Calculated properties

the reaction Ti(N(CH3)2)2Cl2(g) + 3 SiH2I2(g) → TiSi2(s) + 2 CH3NCH2(g) + SiCl2(g) + H2(g) + 6 HI(g)
functional: ωB97M-V with measured sublimation enthalpies and rev-vdW-DF2's formation energy of the solid
remark: this method missed its lab check
298 K reaction enthalpy: 6.67 eV

non-crystalline La2O3, reaction La-O + CH3OH → La-OCH3 + H-O of one molecule with one La-O bond, at one 2.41 Å bond picked as typical, with the attacked La bonded to 6 O, and the leaving O to 4 La at angles of 95°, 98° and 110° to the bond
functional: PBE0-D3(BJ) on r2SCAN+rVV10 geometries
remark: a learned potential made the glass
calculated E_g (Γ point, unreacted cell without the molecule): 5.65 eV

single iridium adatom at the B-type step edge, with its triangular microfacet, on aluminum (111)
functional: RPBE
remark: the same calculation in r2SCAN+rVV10 missed its lab check on metal adatoms; the adatom is metastable, as it's lower once it enters or rearranges the surface
E_ads at the step foot (vs. free atom, negative = bound): -7.549 eV

clean Rh(111), band of the wag of NH2 bonded to two Rh (2 modes per cell) at the reacting site after the step N2H4 → NH2* + NH2* (N2H4 dissociates at its N-N bond), 1.0 nm² cell
functional: DFT-PBEsol
remark: such values missed their lab check in r2SCAN+rVV10; the product may have lower forms
mean harmonic wavenumber weighted by IR intensity: 707 cm-1

reaction RuO(PhEt)* → Ru(PhEt)* + O* on Ru(10-11), PhEt: ethylbenzene
functional: harmonic transition-state theory on RPBE//rev-vdW-DF2
remark: an adsorbate's ring lies on the surface, and has nearly left its metal
200 °C forward rate constant, log10(k/s⁻¹): 13.0
300 °C forward rate constant, log10(k/s⁻¹): 13.1
400 °C forward rate constant, log10(k/s⁻¹): 13.1

non-crystalline Zr2Al2O7, reaction Al-O + HCl → Al-Cl + H-O of one molecule with one Al-O bond, at one 1.74 Å bond picked for a low transition state, with the attacked Al bonded to 4 O, and the leaving O to 2 Al and 1 Zr at angles of 115° and 129° to the bond
functional: PBE0-D3(BJ) on r2SCAN+rVV10 geometries
remark: the same calculation in r2SCAN+rVV10 missed its lab check on reaction energies; a learned potential made the glass; other bonds change too; the search is unsure in glasses with a metal; the molecule splits at another bond first; the attacked bond doesn't fully break
product-state energy with the free molecule plus empty glass as the zero of energy (negative = more stable): -0.21 eV

ScAl7N8 [Cm], Pd on Al's site, an ordered alloy, on the 2a site with 4 N neighbours at a mean 1.91 Å
functional: DFT-r2SCAN
remark: this charge state isn't settled
Q_Bader(Pd), q = +1: 0.88 e
Q_Bader(Pd), q = 0: 0.71 e

hexafluorobutadiene adsorbed on hydroxylated monoclinic HfO2(001), with 7.6 bridging OH per nm², coverage 0.95 per nm², intact
functional: r2SCAN+rVV10
remark: at best metastable, as a reacted form is lower in r2SCAN+rVV10
E_def,surf: 1.58 eV
adsorbate strain energy (distortion/interaction analysis): 3.15 eV
interaction energy of adsorbate and substrate frozen in their adsorbed geometries: -5.52 eV
adsorption energy contribution from nonlocal vdW correlation: -0.54 eV

In-Ga-Zn oxide (amorphous, 3:2:1 metal atomic ratio), O atom (bonded to 2 In and 1 Ga at 1.81 to 2.13 Å), defect-free, quenched sample 3
functional: HSE06 on r2SCAN geometries
remark: such values missed their lab check; a learned potential made the glass
¹⁷O C_Q: 5.10 MHz

atomic iodine adsorbed on iridium (111) with fluorine preadsorbed at 13.6 atoms/nm², 1.03 nm² cell
functional: r2SCAN+rVV10//rev-vdW-DF2
remark: the same calculation in rev-vdW-DF2 missed its lab check on clean surfaces
adsorption energy E_ads (negative = bound): -2.92 eV
E_ads − E_ads(clean surface), positive if weaker: 0.43 eV

bixbyite In2O3 [Ia-3], Ir substitutional on In, S6-symmetric In site, charge +1, 1 unpaired electron
functional: DFT-r2SCAN
Ir displacement from the ideal lattice site: 0.00 Å

interstitial H near the interface of Al2O3 on cation-terminated In0.5Ga0.5As(001), 4.3 Å into the In0.5Ga0.5As from interface 1, the upper cation-terminated (001) face of In0.5Ga0.5As against Al2O3, bonded to 1 As at charge +1, bonded to 1 Ga at charge -1, Fermi level at the VBM of In0.5Ga0.5As, against H2 molecules
functional: HISS
remark: one site in one model; its depth differs with its charge; not checked against measurements
formation energy (q = +1): 0.46 eV

gaseous Al(NCO)3, name: tris(isocyanato)aluminium
functional: G0W0@ωB97X-D3(BJ)//ωB97X-D3(BJ)
electron binding energy of occupied level 1, numbered downward from the highest with degenerate levels taken together: 11.4 eV

reaction H2* + Cl* → HCl* + H* on Si-terminated PtSi(011) (axes b < a < c) precovered with 6.3 Cl per nm², 1.58 nm² cell
functional: harmonic transition-state theory on rev-vdW-DF2
remark: this method missed its lab check on clean surfaces' barriers; the surface itself rearranges
log10 of the reverse rate constant in s⁻¹ at 300 °C, per site at unit coverages: 5.3

bare Si0.5Ge0.5(100), with buckled dimers (p(2×2)), C atom (bonded to 3 C and Ru) of intact adsorbed Ru(EtCp)2, coverage 0.82 per nm²
functional: r2SCAN+rVV10
remark: one random arrangement of the alloy; partly dissociated, with a bond stretched by over 18%
smallest bonded C–C distance: 1.42 Å
d_max(C–C): 1.50 Å
interatomic distance between bonded C and Ru atoms: 2.29 Å
height h above the top non-H atom of the adsorbate-free slab: 2.0 Å

SiO2/Si(001) stack (structure 3), Si atom (bonded to 1 H at 1.59 Å and 3 Si at 2.33 to 2.34 Å; bonded to the added H; 8.6 Å into the Si from the other interface) at interstitial H (charge +1; 8.3 Å into the Si from the interface) in a stack
functional: HSE06 ΔSCF
remark: atoms' shifts narrowly missed their lab check; one small model of the interface; the frozen core made Si's shifts 12% too large in test molecules
Si 2p binding energy shift with respect to the same atom without the defect: 1.12 eV

tetragonal (P42/nmc) ZrO2 with Sc on 6.25% of the cation sites and Cl on 3.12% of the anion sites, stress-free, one quasi-random Zr30Sc2O62Cl2 cell
functional: r2SCAN+rVV10
remark: the tetragonal cell is distorted, and is tetragonal only on average
effective CN of Cl: 3.8
average bond distance of Cl to its bonded neighbors: 2.612 Å

Pt_6 cluster on the clean TiC(100) surface, lowest form found, unreacted with the surface
functional: DFT-PBEsol
remark: the same calculation in r2SCAN+rVV10 missed its lab check; a larger cell may hold a lower, longer shape
E_b/n relative to isolated adatoms (positive = attractive): 0.75 eV
energy cost of splitting off one atom as an isolated adatom: 0.82 eV
ΔE per atom relative to bulk metal: 0.53 eV
ΔE of fission into supported clusters of size 4 and 2: 1.56 eV
ΔE of fission into supported clusters of size 3 and 3: 1.36 eV

Si vacancy with N in place of C beside it near the interface of SiO2 on the polar faces of 4H-SiC, 3.2 Å into the 4H-SiC from interface 1, the Si face, (0001), of 4H-SiC against SiO2
functional: DFT-HSE06
remark: one site in one model; the defect moves or rebonds away from this site; its rebonding leaves an atom further out short of a bond
net spin polarization N↑ − N↓ in charge state +3: 0.00 μ_B

bare WC(0001), ending in W, ordered monolayer of the amine C18H39N (R-NH2 → RNH2*, R = octadecyl), 3.9 molecules per nm², 2 per cell
functional: optB88-vdW on rev-vdW-DF2 geometries
remark: not checked against measurements; noisy by about 0.05 eV
substrate workfunction (WF) before SAM deposition: 5.10 eV

beta-Ga2O3 [C2/m], Zn on Ga's site next to interstitial Li, charge +2, spin 1, on the Ga site with 4 O at a mean 1.84 Å, about Cs symmetry, nucleus: Zn with 4 O at 1.80 to 2.08 Å, 1 Ga at 2.50 Å and 1 Li at 2.50 Å, part of the defect, 2.99 Å from the atom with the most spin
functional: DD-PBE0 on HSE06 geometries
remark: the isotropic part lacks core polarization
a_iso(⁶⁷Zn): 0.18 MHz
b(⁶⁷Zn) (hyperfine convention A∥ = a + 2b): 0.08 MHz

Ge interstitial in amorphous SiBCN with an H content of 8%, mean over cells' lowest sites
functional: r2SCAN+rVV10 on r2SCAN geometries
remark: not checked against measurements; the glass is a bond-switching model; the guest binds to a flaw of the glass in some cells; charge or spin leaves the guest in some cells; a charge between them is left out, as it didn't stay on the guest; inside a band
(4+/2+) thermodynamic transition level above the valence band edge: -0.82 eV

clean Si(100)-p(2×2) with buckled dimers, C atom (in C5H5; bonded to H and 2 C; C-C 1.36 to 1.47 Å; one of 2 alike) of the adsorbed product of the step MgCp2 → Mg(C5H5)* + C5H5*, coverage 0.85 per nm²
functional: r2SCAN ΔSCF on r2SCAN+rVV10 geometries
remark: not checked against measurements; the product may have lower forms
ΔE_i of the C 1s level w.r.t. C bonded to H, 2 C and Mg in gaseous MgCp2: 1.70 eV

In-Ga-Zn oxide (amorphous, 1:1:2 metal atomic ratio), Zn atom (bonded to 3 O and 1 H; to 4 O without the defect; 1.81 Å from the defect) at an O vacancy holding one H (charge +1; as H on metal; the missing O was bonded to 1 In and 2 Zn; nearest metals Zn at 1.9 Å, Zn at 1.9 Å, In at 2.8 Å, Ga at 3.2 Å and Ga at 3.4 Å)
functional: LAK on r2SCAN geometries
remark: such values missed their lab check; a learned potential made the glass
⁶⁷Zn quadrupolar coupling constant C_Q: 22.4 MHz

defect-free single crystal of face-centered cubic Cu, pulled normal to (320) at 0 K with the lateral lattice held and no shear, in its smallest cell, which allows no slip, tension positive
functional: DFT-r2SCAN
normal stress at 0% strain: 0.0 GPa
normal stress at 3% strain: 6.2 GPa
normal stress at 6% strain: 11.0 GPa
normal stress at 9% strain: 14.7 GPa
normal stress at 12% strain: 17.1 GPa
normal stress at 15% strain: 18.7 GPa

an O vacancy with added Cl near the interface of amorphous Al2O3 on ZnO(11-20), 0.5 Å into the amorphous Al2O3 from interface 1
functional: DFT-HSE06
remark: one site in one model; a lower structure may be missing; not checked against measurements
ΔE(passivation) with Cl2 molecules as the source or sink of atoms, for ε_F at midgap in ZnO (negative values exothermic): 0.58 eV
passivation ΔE (exothermic negative) for reaction with HCl giving off 1/2 H2, Fermi level at gap center of ZnO: 1.56 eV

the gas-phase protolysis SiHCl3 + CH3SH → SiHCl2SCH3 + HCl
functional: transition-state theory with Eckart tunneling on CCSD(T)//ωB97X-D3(BJ)
remark: the same calculation in ωB97M-V missed its lab check on rates
log10 of the high-pressure-limit rate constant (cm³ molecule⁻¹ s⁻¹) at 100 °C: -31.8
log10 of the high-pressure-limit rate constant (cm³ molecule⁻¹ s⁻¹) at 200 °C: -28.1
log10 of the high-pressure-limit rate constant (cm³ molecule⁻¹ s⁻¹) at 300 °C: -25.7
log10 of the high-pressure-limit rate constant (cm³ molecule⁻¹ s⁻¹) at 400 °C: -23.9

clean TiN(100), C atom (in C10H24N3W; bonded to 3 H and C; one of 6 alike) of the adsorbed product of the step W(NtBu)2(NMe2)2 → W(NtBu)2(NMe2)* + NMe2*, coverage 0.86 per nm²
functional: PBEsol ΔSCF on r2SCAN+rVV10 geometries
remark: its lab check passed, but had no case like this; the product may have lower forms; the hole is probably overscreened in this small cell
C 1s core-level binding energy (CLBE, Fermi-level reference, aligned to one measured peak): 285.42 eV

gaseous CuC5F6HN2, the monomer of Cu3(C5HF6N2)3 (C5HF6N2 has SMILES FC(F)(F)c1cc(C(F)(F)F)[n-]n1), from the crystal with space group P-1, 2 formula units per primitive cell
functional: rev-vdW-DF2
lowest normal-mode frequency (harmonic): 11 cm-1

amorphous In-Ga-O with In:Ga = 1:2, O atom (bonded to 2 In and 1 Ga; to 3 In and 1 Ga without the defect; 2.61 Å from the defect) at interstitial H (charge +1; as a hydroxyl; nearest metals Ga at 2.4 Å, In at 2.6 Å, In at 2.7 Å, In at 2.9 Å and Ga at 3.1 Å)
functional: LAK on r2SCAN geometries
remark: such values missed their lab check; a learned potential made the glass
¹⁷O C_Q: 5.13 MHz

interstitial H near the orthorhombic Hf0.5Zr0.5O2(100)/amorphous Al2O3 interface, 0.9 Å into the orthorhombic Hf0.5Zr0.5O2 from interface 2, bonded to 1 O at charge +1, bonded to 1 Al + 1 Hf + 1 Zr at charge -1
functional: DFT-r2SCAN
remark: one site in one model; the H stays a proton, with its electrons on the stack's own atoms; the same calculation in HSE06 missed its lab check
effective U for charge state 0: -2.66 eV

reaction Ta((CH3)3CN)(N(CH3)2)3(g) + 2 SiH2Cl2(g) → TaSi2(s) + CH3C(CH2)CH3(g) + 2 CH3NCH2(g) + 2 HCN(g) + 7/2 H2(g) + 4 HCl(g)
functional: RPBE//rev-vdW-DF2
remark: this method missed its lab check, putting depositions too far uphill
reaction energy (electronic): 8.29 eV
reaction Gibbs energy at 200 °C with all gaseous species at partial pressures of 1 bar: 0.87 eV
reaction Gibbs energy at 300 °C with all gaseous species at partial pressures of 1 bar: -0.44 eV
reaction Gibbs energy at 400 °C with all gaseous species at partial pressures of 1 bar: -1.76 eV